Relaxed structures from a DFT study of an adatom of vanadium on free-standing monolayer 2H-MoS2

They can include metastable forms and reference structures, such as a clean host or a free molecule. Learned potentials proposed many of the starting structures, and made any amorphous part.

A slab (Mo36S72V, charge +2, net moment 3 μB), relaxed in r2SCAN+rVV10:
109
Lattice="19.0338 0 0 -9.5169 16.4837 0 0 0 19" pbc="T T F"
S 0.001 1.836 7.222
S 3.177 1.833 7.2
S 6.345 1.835 7.179
S 9.519 1.835 7.169
S 12.692 1.836 7.18
S 15.859 1.835 7.2
S -1.591 4.567 7.196
S 1.591 4.566 7.195
S 4.761 4.576 7.179
S 7.932 4.578 7.167
S 11.102 4.579 7.168
S 14.273 4.577 7.18
S -3.175 7.323 7.172
S 0 7.315 7.177
S 3.174 7.322 7.172
S 6.347 7.323 7.169
S 9.516 7.323 7.168
S 12.686 7.325 7.169
S -4.764 10.074 7.172
S -1.589 10.073 7.169
S 1.589 10.073 7.168
S 4.763 10.073 7.172
S 7.934 10.07 7.179
S 11.098 10.071 7.18
S -6.357 12.822 7.195
S -3.182 12.827 7.177
S 0.001 12.824 7.169
S 3.183 12.828 7.177
S 6.358 12.822 7.195
S 9.517 12.814 7.199
S -7.926 15.565 7.221
S -4.765 15.578 7.195
S -1.586 15.573 7.173
S 1.591 15.573 7.173
S 4.769 15.58 7.197
S 7.929 15.566 7.221
Mo 0.001 0 8.749
Mo 6.353 0.005 8.739
Mo 9.519 0.004 8.728
Mo 12.685 0.006 8.74
Mo 4.77 2.753 8.749
Mo 7.936 2.751 8.729
Mo 11.1 2.752 8.729
Mo 14.266 2.755 8.75
Mo 0 5.49 8.745
Mo 3.18 5.498 8.739
Mo 6.35 5.495 8.729
Mo 9.517 5.494 8.725
Mo 12.684 5.496 8.729
Mo 15.854 5.499 8.739
Mo -1.588 8.241 8.728
Mo 1.588 8.24 8.727
Mo 4.761 8.24 8.727
Mo 7.932 8.235 8.729
Mo 11.1 8.236 8.729
Mo 14.271 8.24 8.728
Mo -3.175 10.989 8.728
Mo 0 10.99 8.723
Mo 3.175 10.989 8.728
Mo 6.345 10.98 8.739
Mo 9.516 10.975 8.749
Mo 12.688 10.98 8.739
Mo -4.763 13.739 8.745
Mo -1.586 13.739 8.728
Mo 1.588 13.74 8.728
Mo 4.765 13.74 8.745
Mo 3.186 0.02 8.771
Mo 15.851 0.021 8.772
Mo 1.612 2.748 8.772
Mo 17.425 2.749 8.772
Mo 7.943 13.714 8.771
Mo 11.092 13.714 8.771
S 3.206 1.85 10.323
S 6.365 1.837 10.296
S 9.518 1.834 10.286
S 12.672 1.838 10.297
S 0.002 1.858 10.331
S 15.831 1.851 10.324
S -1.6 4.602 10.305
S 1.6 4.601 10.304
S 4.773 4.592 10.296
S 7.936 4.581 10.286
S 11.098 4.582 10.286
S 14.261 4.594 10.296
S -3.177 7.335 10.288
S 0 7.333 10.288
S 3.176 7.334 10.288
S 6.346 7.323 10.285
S 9.516 7.319 10.285
S 12.686 7.325 10.286
S -4.754 10.066 10.288
S -1.585 10.075 10.281
S 1.585 10.074 10.281
S 4.753 10.066 10.288
S 7.925 10.052 10.296
S 11.107 10.053 10.296
S -6.331 12.797 10.304
S -3.167 12.818 10.288
S 0.001 12.82 10.282
S 3.168 12.819 10.289
S 6.333 12.797 10.305
S 9.517 12.782 10.323
S -7.906 15.553 10.33
S -4.731 15.568 10.305
S -1.576 15.568 10.288
S 1.579 15.568 10.288
S 4.735 15.569 10.305
S 7.91 15.553 10.33
V -9.516 16.482 11.833

A slab (Mo36S72V, charge +2, net moment 3 μB), relaxed in r2SCAN+rVV10:
109
Lattice="19.0338 0 0 -9.5169 16.4837 0 0 0 19" pbc="T T F"
S 6.344 1.837 7.15
S 7.931 4.581 7.147
S 6.347 7.324 7.147
S 9.515 7.324 7.147
S -4.763 10.07 7.144
S -1.585 10.069 7.142
S 1.591 10.071 7.144
S -3.175 12.823 7.142
S 0.005 12.823 7.141
S -1.585 15.573 7.144
S 0.014 1.839 7.195
S 3.17 1.844 7.172
S 9.519 1.837 7.15
S 12.694 1.845 7.173
S 15.85 1.839 7.196
S -1.586 4.576 7.17
S 1.596 4.569 7.172
S 4.761 4.58 7.155
S 11.102 4.58 7.156
S 14.266 4.569 7.173
S -3.176 7.317 7.154
S 0.004 7.317 7.154
S 3.177 7.322 7.15
S 12.685 7.322 7.151
S 4.764 10.072 7.15
S 7.931 10.07 7.155
S 11.098 10.071 7.15
S -6.352 12.821 7.153
S 3.183 12.823 7.153
S 6.358 12.817 7.172
S 9.505 12.816 7.172
S -7.932 15.569 7.169
S -4.763 15.575 7.153
S 1.593 15.576 7.153
S 4.763 15.569 7.17
S 7.932 15.553 7.194
Mo 3.176 0.005 8.723
Mo 6.347 0.004 8.705
Mo 9.517 0.004 8.705
Mo 12.688 0.005 8.723
Mo -1.585 2.763 8.733
Mo 4.769 2.752 8.719
Mo 7.931 2.751 8.706
Mo 11.094 2.752 8.719
Mo 0.006 5.494 8.723
Mo 3.182 5.5 8.719
Mo 6.349 5.496 8.708
Mo 9.514 5.496 8.708
Mo 12.68 5.5 8.719
Mo 15.856 5.494 8.724
Mo -1.586 8.24 8.704
Mo 1.591 8.241 8.705
Mo 4.762 8.24 8.706
Mo 7.931 8.237 8.708
Mo 11.1 8.239 8.706
Mo 14.272 8.241 8.706
Mo -3.173 10.988 8.697
Mo 0.002 10.989 8.697
Mo 3.175 10.986 8.705
Mo 6.345 10.978 8.719
Mo 9.518 10.977 8.719
Mo 12.687 10.985 8.705
Mo -4.759 13.737 8.704
Mo -1.585 13.738 8.697
Mo 1.589 13.738 8.704
Mo 4.763 13.732 8.723
Mo 11.102 13.731 8.723
Mo -9.502 16.476 8.732
Mo 6.333 16.476 8.732
Mo 1.611 2.76 8.752
Mo 14.253 2.761 8.753
Mo 7.932 13.709 8.752
S 0.002 1.832 10.301
S 3.207 1.834 10.285
S 6.357 1.831 10.267
S 9.506 1.831 10.267
S 12.656 1.834 10.286
S 15.864 1.831 10.303
S -1.586 4.602 10.284
S 1.606 4.606 10.285
S 4.773 4.586 10.273
S 7.931 4.58 10.265
S 11.09 4.586 10.274
S 14.256 4.607 10.286
S -3.175 7.337 10.267
S 0.004 7.337 10.266
S 3.178 7.336 10.267
S 6.347 7.325 10.265
S 9.515 7.325 10.265
S 12.684 7.336 10.267
S -4.756 10.074 10.258
S -1.585 10.076 10.255
S 1.585 10.075 10.258
S 4.753 10.064 10.267
S 7.931 10.057 10.273
S 11.109 10.063 10.267
S -6.336 12.812 10.266
S -3.169 12.819 10.254
S -0.001 12.819 10.254
S 3.165 12.813 10.266
S 6.331 12.79 10.285
S 9.533 12.789 10.285
S -7.91 15.556 10.283
S -4.747 15.565 10.266
S -1.585 15.565 10.258
S 1.577 15.565 10.266
S 4.74 15.556 10.283
S 7.931 15.568 10.299
V 17.453 0.912 11.859

A slab (Mo36S72V, net moment 5 μB), relaxed in r2SCAN+rVV10:
109
Lattice="19.0338 0 0 -9.5169 16.4837 0 0 0 19" pbc="T T F"
S 0.001 1.814 7.341
S 3.172 1.83 7.297
S 6.342 1.832 7.277
S 9.518 1.832 7.268
S 12.694 1.832 7.277
S 15.863 1.831 7.297
S -1.585 4.571 7.286
S 1.587 4.571 7.286
S 4.758 4.575 7.277
S 7.931 4.578 7.269
S 11.104 4.578 7.269
S 14.277 4.575 7.277
S -3.171 7.325 7.269
S 0.001 7.321 7.272
S 3.173 7.324 7.269
S 6.346 7.325 7.268
S 9.518 7.326 7.269
S 12.689 7.325 7.268
S -4.759 10.074 7.269
S -1.586 10.073 7.266
S 1.587 10.073 7.266
S 4.76 10.074 7.269
S 7.934 10.076 7.277
S 11.101 10.076 7.277
S -6.35 12.824 7.286
S -3.176 12.823 7.272
S 0.001 12.821 7.266
S 3.178 12.823 7.272
S 6.351 12.824 7.286
S 9.518 12.822 7.297
S -7.944 15.576 7.341
S -4.764 15.571 7.286
S -1.587 15.568 7.269
S 1.588 15.568 7.269
S 4.766 15.571 7.286
S 7.946 15.576 7.341
Mo 6.352 -0.001 8.832
Mo 9.518 -0.001 8.824
Mo 12.683 -0.001 8.832
Mo 7.934 2.748 8.826
Mo 11.102 2.748 8.826
Mo 4.765 2.75 8.842
Mo 14.27 2.75 8.842
Mo -3.174 5.501 8.832
Mo 0.001 5.498 8.839
Mo 3.176 5.501 8.832
Mo 6.347 5.496 8.826
Mo 9.518 5.494 8.824
Mo 12.688 5.496 8.826
Mo -4.757 8.242 8.824
Mo -1.585 8.243 8.824
Mo 1.587 8.243 8.824
Mo 4.759 8.242 8.824
Mo 7.931 8.239 8.826
Mo 11.104 8.239 8.826
Mo -6.34 10.983 8.832
Mo -3.17 10.988 8.824
Mo 0.001 10.989 8.821
Mo 3.171 10.988 8.824
Mo 6.341 10.983 8.832
Mo 9.518 10.982 8.842
Mo -4.754 13.734 8.839
Mo -1.584 13.735 8.824
Mo 1.585 13.735 8.824
Mo 4.756 13.734 8.839
Mo 0.001 0 8.895
Mo 3.192 0.01 8.86
Mo 15.843 0.01 8.86
Mo 1.605 2.759 8.86
Mo 17.43 2.759 8.86
Mo 7.931 13.714 8.86
Mo 11.105 13.714 8.86
S 3.193 1.842 10.413
S 6.357 1.832 10.389
S 9.518 1.831 10.381
S 12.678 1.832 10.389
S 15.843 1.842 10.413
S -1.595 4.604 10.399
S 1.597 4.604 10.4
S 4.766 4.588 10.389
S 7.934 4.58 10.381
S 11.101 4.58 10.381
S 14.269 4.588 10.389
S -3.172 7.334 10.382
S 0.001 7.336 10.384
S 3.174 7.334 10.382
S 6.345 7.326 10.381
S 9.518 7.323 10.381
S 12.691 7.326 10.381
S -4.751 10.068 10.382
S -1.583 10.074 10.379
S 1.585 10.074 10.379
S 4.753 10.068 10.382
S 7.927 10.062 10.389
S 11.109 10.062 10.389
S -6.326 12.799 10.399
S -3.163 12.815 10.384
S 0.001 12.818 10.379
S 3.165 12.815 10.384
S 6.328 12.799 10.399
S 9.518 12.798 10.413
S -4.73 15.563 10.399
S -1.578 15.564 10.382
S 1.579 15.564 10.382
S 4.732 15.563 10.399
S 0.001 1.926 10.494
S -7.848 15.52 10.494
S 7.849 15.52 10.494
V 0.001 -0.001 11.734

A slab (Mo36S72V, net moment 3 μB), relaxed in r2SCAN+rVV10:
109
Lattice="19.0338 0 0 -9.5169 16.4837 0 0 0 19" pbc="T T F"
S -0.008 1.831 7.336
S 3.164 1.826 7.302
S 6.338 1.831 7.282
S 9.516 1.831 7.275
S 12.693 1.831 7.288
S 15.857 1.827 7.314
S -1.592 4.575 7.293
S 1.585 4.573 7.292
S 4.756 4.572 7.281
S 7.929 4.577 7.274
S 11.103 4.577 7.276
S 14.275 4.574 7.287
S -3.173 7.326 7.276
S -0.001 7.323 7.278
S 3.172 7.325 7.274
S 6.345 7.324 7.275
S 9.516 7.325 7.276
S 12.688 7.324 7.277
S -4.758 10.071 7.276
S -1.585 10.073 7.272
S 1.589 10.075 7.272
S 4.761 10.076 7.278
S 7.932 10.075 7.287
S 11.1 10.074 7.287
S -6.35 12.816 7.293
S -3.175 12.821 7.278
S 0.003 12.821 7.272
S 3.183 12.826 7.284
S 6.359 12.831 7.306
S 9.511 12.817 7.313
S -7.937 15.561 7.337
S -4.764 15.568 7.291
S -1.586 15.567 7.274
S 1.591 15.568 7.278
S 4.776 15.574 7.306
S 7.96 15.583 7.377
Mo 6.352 -0.002 8.837
Mo 9.517 -0.001 8.83
Mo 12.683 -0.001 8.844
Mo 4.759 2.747 8.847
Mo 7.931 2.747 8.832
Mo 11.098 2.747 8.834
Mo -3.176 5.505 8.84
Mo -0.001 5.5 8.844
Mo 3.175 5.501 8.837
Mo 6.345 5.494 8.832
Mo 9.515 5.493 8.83
Mo 12.686 5.495 8.835
Mo -4.758 8.241 8.832
Mo -1.587 8.244 8.83
Mo 1.586 8.244 8.829
Mo 4.758 8.241 8.83
Mo 7.929 8.236 8.834
Mo 11.102 8.237 8.834
Mo -6.336 10.98 8.84
Mo -3.17 10.987 8.83
Mo 0.001 10.989 8.827
Mo 3.172 10.989 8.833
Mo 6.341 10.983 8.844
Mo -4.754 13.731 8.844
Mo -1.584 13.734 8.829
Mo 1.586 13.735 8.833
Mo 0.037 0.023 8.886
Mo 3.189 0 8.867
Mo 15.841 0.021 8.889
Mo 1.595 2.761 8.867
Mo 14.266 2.752 8.856
Mo 17.417 2.764 8.866
Mo 9.516 10.977 8.855
Mo 4.759 13.736 8.858
Mo 7.939 13.706 8.888
Mo 11.102 13.699 8.866
S 3.185 1.838 10.415
S 6.353 1.831 10.393
S 9.513 1.83 10.387
S 12.672 1.833 10.4
S 15.837 1.855 10.432
S -1.597 4.61 10.406
S 1.596 4.607 10.404
S 4.763 4.585 10.393
S 7.931 4.578 10.386
S 11.098 4.579 10.388
S 14.267 4.593 10.398
S -3.173 7.337 10.391
S 0 7.337 10.39
S 3.173 7.334 10.388
S 6.342 7.323 10.387
S 9.515 7.32 10.388
S 12.689 7.325 10.389
S -4.749 10.066 10.391
S -1.583 10.075 10.385
S 1.584 10.074 10.385
S 4.751 10.066 10.391
S 7.924 10.056 10.4
S 11.112 10.057 10.398
S -6.323 12.794 10.406
S -3.162 12.815 10.39
S 0 12.818 10.385
S 3.163 12.814 10.396
S 6.327 12.792 10.417
S 9.526 12.786 10.431
S -4.729 15.561 10.403
S -1.579 15.564 10.388
S 1.577 15.564 10.391
S 4.725 15.565 10.417
S -0.005 1.923 10.479
S -7.855 15.517 10.477
S 7.789 15.485 10.594
V 9.509 16.48 11.728

A slab (Mo36S72V, charge +1, net moment 4 μB), relaxed in r2SCAN+rVV10:
109
Lattice="19.0338 0 0 -9.5169 16.4837 0 0 0 19" pbc="T T F"
S 3.178 1.83 7.233
S 6.347 1.832 7.217
S 9.522 1.832 7.212
S 12.698 1.832 7.224
S 15.867 1.828 7.248
S -1.588 4.567 7.233
S 1.589 4.576 7.222
S 4.763 4.575 7.212
S 7.936 4.576 7.207
S 11.108 4.575 7.212
S 14.278 4.57 7.225
S -3.174 7.322 7.213
S -0.002 7.32 7.212
S 3.173 7.325 7.204
S 6.348 7.323 7.203
S 9.521 7.322 7.207
S 12.691 7.321 7.212
S -4.763 10.074 7.214
S -1.591 10.074 7.209
S 1.584 10.074 7.204
S 4.759 10.072 7.204
S 7.935 10.07 7.212
S 11.103 10.07 7.217
S -6.358 12.825 7.234
S -3.184 12.827 7.219
S -0.004 12.824 7.209
S 3.176 12.824 7.212
S 6.348 12.819 7.222
S 9.52 12.815 7.233
S -4.77 15.576 7.234
S -1.589 15.57 7.214
S 1.588 15.57 7.213
S 4.767 15.574 7.233
S 0.002 1.824 7.272
S -7.947 15.577 7.279
S 7.938 15.569 7.272
Mo 3.183 0.023 8.806
Mo 6.35 0.003 8.777
Mo 9.517 0.001 8.768
Mo 12.684 0 8.779
Mo 15.851 0.002 8.813
Mo 19.02 0.007 8.826
Mo 7.936 2.749 8.768
Mo 11.104 2.747 8.773
Mo 14.274 2.747 8.794
Mo 1.611 2.761 8.794
Mo 4.769 2.753 8.781
Mo 17.44 2.754 8.813
Mo -3.175 5.498 8.779
Mo 0.002 5.496 8.779
Mo 3.18 5.501 8.768
Mo 6.35 5.495 8.763
Mo 9.52 5.492 8.765
Mo 12.689 5.493 8.773
Mo -1.587 8.243 8.766
Mo 1.587 8.242 8.761
Mo 4.76 8.24 8.759
Mo 7.933 8.235 8.763
Mo 11.104 8.235 8.768
Mo 14.274 8.24 8.769
Mo -3.175 10.989 8.769
Mo -0.002 10.989 8.762
Mo 3.171 10.987 8.761
Mo 6.342 10.979 8.768
Mo 9.516 10.976 8.781
Mo 12.688 10.982 8.777
Mo -4.765 13.739 8.786
Mo -1.589 13.738 8.769
Mo 1.584 13.736 8.766
Mo 4.757 13.733 8.779
Mo 7.93 13.707 8.794
Mo 11.088 13.714 8.806
S 6.36 1.837 10.332
S 9.518 1.831 10.326
S 12.678 1.831 10.338
S -1.592 4.606 10.344
S 1.602 4.607 10.336
S 4.77 4.592 10.327
S 7.935 4.581 10.322
S 11.101 4.579 10.327
S 14.269 4.588 10.338
S -3.173 7.334 10.327
S 0.002 7.335 10.324
S 3.176 7.334 10.319
S 6.346 7.325 10.318
S 9.517 7.32 10.322
S 12.689 7.324 10.326
S -4.755 10.067 10.328
S -1.585 10.075 10.321
S 1.585 10.073 10.317
S 4.753 10.065 10.319
S 7.925 10.056 10.327
S 11.105 10.057 10.332
S -6.337 12.8 10.343
S -3.169 12.818 10.329
S -0.001 12.818 10.321
S 3.165 12.813 10.324
S 6.328 12.792 10.336
S -4.738 15.571 10.343
S -1.58 15.567 10.328
S 1.578 15.564 10.327
S 4.731 15.558 10.344
S 15.849 1.838 10.364
S 0.022 1.914 10.404
S 3.197 1.855 10.353
S 9.508 12.787 10.353
S -7.899 15.549 10.385
S 7.868 15.506 10.404
V 18.983 0.028 11.797

A slab (Mo36S72V, charge +1, net moment 4 μB), relaxed in r2SCAN+rVV10:
109
Lattice="19.0338 0 0 -9.5169 16.4837 0 0 0 19" pbc="T T F"
S 0.008 1.833 7.209
S 3.178 1.832 7.18
S 6.348 1.831 7.169
S 9.522 1.833 7.173
S 12.697 1.841 7.192
S 15.857 1.834 7.214
S -1.587 4.576 7.184
S 1.592 4.581 7.171
S 4.764 4.577 7.164
S 7.936 4.577 7.165
S 11.107 4.577 7.177
S 14.272 4.567 7.193
S -3.175 7.32 7.174
S -0.001 7.324 7.166
S 3.175 7.327 7.158
S 6.349 7.324 7.158
S 9.521 7.322 7.166
S 12.69 7.321 7.174
S -4.762 10.073 7.171
S -1.59 10.073 7.165
S 1.585 10.074 7.159
S 4.759 10.071 7.158
S 7.935 10.07 7.165
S 11.105 10.071 7.171
S -6.353 12.826 7.181
S -3.178 12.824 7.171
S -0.002 12.823 7.164
S 3.173 12.822 7.165
S 6.347 12.814 7.172
S 9.518 12.816 7.182
S -7.943 15.575 7.203
S -4.767 15.572 7.181
S -1.588 15.57 7.17
S 1.589 15.573 7.173
S 4.76 15.569 7.182
S 7.934 15.56 7.209
Mo 3.173 0.005 8.747
Mo 6.345 0.002 8.729
Mo 9.516 0.001 8.728
Mo 12.687 0 8.739
Mo 7.933 2.749 8.725
Mo 11.099 2.749 8.739
Mo 1.613 2.766 8.738
Mo 4.769 2.751 8.728
Mo -3.173 5.496 8.74
Mo 0.005 5.5 8.732
Mo 3.181 5.502 8.72
Mo 6.349 5.496 8.718
Mo 9.517 5.494 8.726
Mo 12.686 5.497 8.739
Mo -4.76 8.242 8.729
Mo -1.585 8.243 8.723
Mo 1.589 8.243 8.716
Mo 4.761 8.24 8.714
Mo 7.932 8.238 8.719
Mo 11.103 8.239 8.726
Mo -3.174 10.99 8.724
Mo 0 10.989 8.718
Mo 3.172 10.986 8.716
Mo 6.342 10.978 8.721
Mo 9.519 10.979 8.73
Mo 12.688 10.988 8.73
Mo -4.761 13.738 8.733
Mo -1.587 13.737 8.724
Mo 1.586 13.735 8.723
Mo 4.756 13.729 8.731
Mo 7.928 13.705 8.741
Mo 11.099 13.734 8.748
Mo 6.332 16.468 8.749
Mo 0.002 -0.001 8.764
Mo -1.578 2.765 8.751
Mo 14.262 2.755 8.77
S 3.197 1.843 10.294
S 6.352 1.834 10.284
S 9.509 1.83 10.287
S 12.666 1.828 10.303
S 15.867 1.826 10.314
S 0.03 1.875 10.333
S -1.581 4.603 10.298
S 1.606 4.604 10.286
S 4.768 4.587 10.278
S 7.93 4.581 10.28
S 11.094 4.584 10.292
S 14.266 4.6 10.304
S -3.171 7.336 10.287
S 0.006 7.337 10.279
S 3.178 7.334 10.273
S 6.345 7.326 10.273
S 9.514 7.325 10.28
S 12.686 7.333 10.288
S -4.757 10.074 10.284
S -1.584 10.076 10.277
S 1.587 10.073 10.272
S 4.754 10.065 10.273
S 7.928 10.061 10.279
S 11.105 10.065 10.285
S -6.341 12.815 10.293
S -3.17 12.819 10.282
S -0.001 12.818 10.277
S 3.166 12.81 10.279
S 6.332 12.791 10.286
S 9.519 12.794 10.296
S 7.906 15.523 10.33
S -7.924 15.564 10.315
S -4.751 15.568 10.292
S -1.586 15.566 10.283
S 1.578 15.562 10.286
S 4.739 15.551 10.297
V 17.511 0.88 11.842

A slab (Mo36S72V, charge +1, net moment 6 μB), relaxed in r2SCAN+rVV10:
109
Lattice="19.0338 0 0 -9.5169 16.4837 0 0 0 19" pbc="T T F"
S 0 1.813 7.338
S 3.17 1.83 7.29
S 6.339 1.832 7.266
S 9.517 1.833 7.258
S 12.694 1.832 7.266
S 15.863 1.83 7.29
S -1.585 4.57 7.278
S 1.585 4.57 7.278
S 4.756 4.575 7.266
S 7.93 4.578 7.257
S 11.103 4.578 7.257
S 14.277 4.575 7.266
S -3.173 7.324 7.259
S 0 7.32 7.263
S 3.172 7.324 7.259
S 6.344 7.326 7.258
S 9.517 7.328 7.257
S 12.689 7.325 7.258
S -4.76 10.075 7.259
S -1.587 10.073 7.256
S 1.586 10.073 7.256
S 4.76 10.075 7.259
S 7.933 10.077 7.266
S 11.1 10.077 7.266
S -6.352 12.825 7.278
S -3.178 12.824 7.263
S 0 12.822 7.256
S 3.178 12.824 7.263
S 6.351 12.826 7.278
S 9.517 12.823 7.29
S -7.948 15.577 7.338
S -4.767 15.573 7.277
S -1.588 15.569 7.259
S 1.587 15.569 7.259
S 4.766 15.573 7.277
S 7.948 15.577 7.338
Mo 6.351 -0.001 8.821
Mo 9.516 0.002 8.811
Mo 12.682 -0.002 8.821
Mo 7.931 2.747 8.813
Mo 11.102 2.748 8.813
Mo 4.764 2.753 8.831
Mo 14.269 2.752 8.831
Mo -3.174 5.5 8.821
Mo 0 5.499 8.828
Mo 3.173 5.499 8.821
Mo 6.347 5.495 8.813
Mo 9.516 5.496 8.81
Mo 12.686 5.495 8.813
Mo -4.759 8.243 8.811
Mo -1.588 8.242 8.812
Mo 1.588 8.243 8.812
Mo 4.758 8.243 8.811
Mo 7.929 8.239 8.813
Mo 11.104 8.239 8.813
Mo -6.342 10.983 8.821
Mo -3.17 10.988 8.812
Mo -0.001 10.991 8.809
Mo 3.17 10.987 8.812
Mo 6.342 10.984 8.821
Mo 9.516 10.983 8.83
Mo -4.757 13.737 8.829
Mo -1.586 13.735 8.812
Mo 1.586 13.735 8.812
Mo 4.756 13.737 8.828
Mo 0 0.002 8.894
Mo 3.19 0.01 8.851
Mo 15.844 0.01 8.851
Mo 1.606 2.758 8.851
Mo 17.427 2.757 8.851
Mo 7.929 13.713 8.851
Mo 11.104 13.714 8.851
S 3.193 1.843 10.402
S 6.356 1.833 10.375
S 9.517 1.832 10.366
S 12.677 1.833 10.375
S 15.84 1.843 10.402
S -1.596 4.604 10.388
S 1.595 4.604 10.388
S 4.766 4.589 10.375
S 7.933 4.58 10.365
S 11.1 4.58 10.365
S 14.268 4.589 10.375
S -3.174 7.334 10.368
S 0 7.336 10.37
S 3.174 7.334 10.369
S 6.344 7.326 10.366
S 9.517 7.324 10.365
S 12.689 7.326 10.366
S -4.753 10.069 10.368
S -1.584 10.074 10.364
S 1.584 10.074 10.364
S 4.752 10.069 10.368
S 7.926 10.062 10.375
S 11.107 10.062 10.375
S -6.327 12.799 10.387
S -3.165 12.816 10.37
S 0 12.819 10.364
S 3.164 12.816 10.37
S 6.327 12.799 10.387
S 9.517 12.796 10.402
S -4.732 15.564 10.388
S -1.579 15.565 10.368
S 1.578 15.565 10.368
S 4.731 15.564 10.388
S 0 1.926 10.489
S -7.851 15.521 10.489
S 7.85 15.521 10.49
V 0 0.001 11.744

A slab (Mo36S72V, charge +2, net moment 3 μB), relaxed in HSE06:
109
Lattice="18.902 0 0 -9.451 16.3696 0 0 0 19" pbc="T T F"
S 0.001 1.824 7.208
S 3.155 1.82 7.188
S 6.3 1.821 7.167
S 9.452 1.821 7.156
S 12.603 1.822 7.167
S 15.748 1.821 7.188
S -1.58 4.535 7.182
S 1.581 4.535 7.183
S 4.728 4.544 7.167
S 7.877 4.547 7.155
S 11.026 4.547 7.155
S 14.174 4.545 7.167
S -3.152 7.271 7.16
S 0 7.264 7.164
S 3.152 7.271 7.159
S 6.303 7.273 7.156
S 9.451 7.273 7.155
S 12.599 7.274 7.156
S -4.73 10.003 7.16
S -1.577 10.002 7.156
S 1.578 10.002 7.156
S 4.73 10.003 7.16
S 7.879 10.002 7.167
S 11.023 10.002 7.167
S -6.313 12.732 7.183
S -3.159 12.737 7.165
S 0 12.734 7.156
S 3.16 12.737 7.165
S 6.313 12.732 7.183
S 9.451 12.726 7.188
S -7.871 15.457 7.208
S -4.732 15.47 7.183
S -1.577 15.463 7.16
S 1.578 15.463 7.16
S 4.734 15.47 7.183
S 7.871 15.456 7.208
Mo 0 -0.001 8.728
Mo 6.308 0.004 8.719
Mo 9.452 0.002 8.707
Mo 12.595 0.004 8.719
Mo 4.736 2.734 8.728
Mo 7.88 2.731 8.708
Mo 11.023 2.731 8.708
Mo 14.167 2.734 8.728
Mo 0 5.451 8.724
Mo 3.158 5.46 8.718
Mo 6.306 5.457 8.708
Mo 9.451 5.456 8.704
Mo 12.596 5.458 8.708
Mo 15.745 5.46 8.718
Mo -1.577 8.183 8.707
Mo 1.577 8.183 8.707
Mo 4.728 8.183 8.706
Mo 7.877 8.179 8.708
Mo 11.025 8.179 8.708
Mo 14.174 8.183 8.706
Mo -3.152 10.912 8.707
Mo 0 10.913 8.703
Mo 3.152 10.912 8.707
Mo 6.301 10.904 8.718
Mo 9.451 10.9 8.728
Mo 12.601 10.904 8.718
Mo -4.729 13.643 8.725
Mo -1.575 13.643 8.708
Mo 1.576 13.643 8.708
Mo 4.73 13.643 8.725
Mo 3.164 0.018 8.751
Mo 15.739 0.018 8.751
Mo 1.599 2.73 8.75
Mo 17.304 2.73 8.75
Mo 7.886 13.619 8.75
Mo 11.017 13.619 8.75
S 0 1.842 10.297
S 3.184 1.837 10.294
S 6.321 1.824 10.267
S 9.451 1.821 10.257
S 12.582 1.824 10.267
S 15.719 1.838 10.294
S 7.881 4.55 10.256
S 11.021 4.55 10.256
S -1.589 4.571 10.276
S 1.589 4.571 10.276
S 4.74 4.561 10.267
S 14.162 4.561 10.267
S -3.154 7.284 10.259
S 0 7.282 10.259
S 3.154 7.283 10.259
S 6.303 7.273 10.256
S 9.451 7.268 10.256
S 12.599 7.274 10.256
S -4.72 9.995 10.259
S -1.574 10.004 10.253
S 1.574 10.004 10.253
S 4.72 9.995 10.259
S 7.871 9.983 10.267
S 11.031 9.983 10.267
S -6.286 12.707 10.276
S -3.144 12.728 10.26
S 0 12.73 10.253
S 3.144 12.728 10.26
S 6.287 12.707 10.276
S 9.451 12.693 10.293
S -7.855 15.447 10.298
S 7.856 15.447 10.298
S -4.697 15.459 10.276
S -1.565 15.459 10.259
S 1.566 15.459 10.26
S 4.699 15.46 10.276
V 0 0 11.845
